Calculated properties

* Ti2Fe3Sb2 in R3m, Sb-site Se (13-fold site), 1/8 substitution: r2SCAN+rVV10 total magnetization of the cell 15 Bohr magnetons, largest local magnetic moment (spin contribution) 2.559 Bohr magnetons
* wurtzite magnesium telluride in P6_3mc, Mg-site Ti, 1/24 substitution: r2SCAN+rVV10 total magnetization of the cell 2 Bohr magnetons, largest local magnetic moment (spin contribution) 1.700 Bohr magnetons
* GaAlB2N4 in P3m1, Ga-site Ge (site 1 of 2), dopant: Ge, 25%: PBEsol+D3(BJ) (remark: doubtful: the moment doesn't fit the electron count, so bands are partly filled on this k-mesh) total magnetization of the cell 0.852 Bohr magnetons, largest local magnetic moment (spin contribution) 0.102 Bohr magnetons
* In4Al3P3As4 in Cm, Hg substituting for Al (site 2 of 3), 1 in 9: HISS (remark: doubtful) total magnetization of the cell 0.000 Bohr magnetons, largest local magnetic moment (spin contribution) 0.050 Bohr magnetons
* MgVO3 in Cmcm, O-site As (4-fold site), 1/18 substitution: vdW-DF-cx total magnetization of the cell 5 Bohr magnetons, largest local magnetic moment (spin contribution) 0.972 Bohr magnetons
* MnSb4Se7 in C2/m, neutral Sb-site vacancy (7-fold site), 36-site supercell: optB88-vdW (remark: not the ground state) total magnetization of the cell 12 Bohr magnetons, largest local magnetic moment (spin contribution) 4.066 Bohr magnetons
* AgNCO in P2_1/m, Ag-site Hg, 1/8 substitution: HLE17 total magnetization of the cell 0.999 Bohr magnetons, largest local magnetic moment (spin contribution) 0.411 Bohr magnetons
* thortveitite-type indium germanate, In-site Er, 1/6 substitution: DFT (PBEsol) total magnetization of the cell 3 Bohr magnetons, largest local magnetic moment (spin contribution) 2.875 Bohr magnetons